Calculated properties

Q: What does r²SCAN+rVV10 give for Co3Sn2AgIn2 (R3m)?
A: The calculated band gap Eg is 0.00 eV.

Q: What does DFT (LDA) give for rock-salt yttrium nitride (Fm-3m) (sheared by +2.25% between the [001] and [110] axes)?
A: The calculated band gap Eg is 0.00 eV.
Measurements on unstrained YN (Fm-3m) find a band gap of 1.5 eV.

Task: estimate the PBE0 result for Mg2CuInSe4 (I-4) (under 6 GPa pressure).
Answer: calculated band gap Eg 2.89 eV

Q: What does DFT-r2SCAN give for W3VMn8 (P3m1) (+2.4% (0001) biaxial strain, out-of-plane dimension fixed)?
A: The calculated band gap Eg is 0.00 eV.

Task: estimate the evGW0@r²SCAN result for orthorhombic Bi2Se3 (Pnma).
Answer: calculated band gap Eg 1.45 eV
Measurements on Bi2Se3 (tetradymite, R-3m) find a band gap of 0.27 eV (298 K).

Q: What does DSH give for CuN3 (I41/amd) (at 4 GPa)?
A: The calculated band gap Eg is 2.43 eV.
In experiments on CuN3 (I41/a) at ambient pressure, the band gap is 4.17 eV.

Task: estimate the DFT-HSE06 result for WCo4NiSi9 (R3m) (uniaxially strained by -3.6% along [1-100], zero transverse strain).
Answer: calculated band gap Eg 0.00 eV

Task: estimate the DFT-HSE06 result for Ti3HfSSe7 (Cm) (cell parameters taken from Sn3HfSSe7) (remark: doubtful: the cells may differ in a second way, such as a distortion that only some of them made, so their differences needn't come from the stated change).
Answer: calculated band gap Eg 0.89 eV

Q: What does DFT-PBEsol give for Fe3Mn2Ni5 (P3m1) (remark: doubtful)?
A: The calculated band gap Eg is 0.00 eV.

Task: estimate the rMGGAC result for C4H12Si (Pnma) (under 8 GPa pressure).
Answer: calculated band gap Eg 7.48 eV

Q: What does DFT-PBEsol give for CsMg4SbAs2 (P4/mmm) ((100) plane strained biaxially by +1%)?
A: The calculated band gap Eg is 0.89 eV.

Q: What does MS-PBEl give for Mg2Ni3Si Laves phase?
A: The calculated band gap Eg is 0.00 eV.

Task: estimate the DFT-r2SCAN result for PbAs2S4 (R-3m).
Answer: calculated band gap Eg 1.08 eV

Task: estimate the GAM result for Bi2TeO6 (Cmce) (-3% (100) biaxial strain, out-of-plane dimension fixed).
Answer: calculated band gap Eg 1.66 eV

Task: estimate the PBEsol+DMFT result for ScTi2N3 (P-3m1) (on the lattice of ScHf2N3).
Answer: calculated band gap Eg 0.00 eV

Q: What does r²SCAN+rVV10 give for Zr2TiV6Mn3 (Immm)?
A: The calculated band gap Eg is 0.00 eV.

Task: estimate the DFT-HSE06 result for Ag3BiSe4 (C2/m).
Answer: calculated band gap Eg 0.00 eV

Q: What does r²SCAN+D4 give for Ga2Al3P5 (R3m)?
A: The calculated band gap Eg is 1.87 eV.

Task: estimate the DFT-HSE06 result for TiSnPtS6 (P3m1).
Answer: calculated band gap Eg 1.02 eV

Q: What does DFT-HSE06 give for Pt2TaS6 (C2/m)?
A: The calculated band gap Eg is 0.00 eV.

Task: estimate the BEEF-vdW result for Ca3Mg6Sb2PAs3 (P31m).
Answer: calculated band gap Eg 1.28 eV

Q: What does DFT-HSE06 give for Pb4Si3 (R3m) (cell parameters taken from Sn4Si3)?
A: The calculated band gap Eg is 0.00 eV.

Q: What does DFT-r2SCAN give for Rb2Pt3S4 (Fmmm) ((001) plane strained biaxially by -3%)?
A: The calculated band gap Eg is 1.50 eV.

Q: What does SOGGA11 give for Ta7Pt (I4/mmm)?
A: The calculated band gap Eg is 0.00 eV.